Computed values

AuCu₂Ir [R3m, No. 160] was studied in N12, where its volume equals 13.9 Å³ per atom.

Within DFT (r2SCAN), Ag₂PbSiTe₄ [I-42m, No. 121] is found to have a volume of 33.7 Å³ per atom.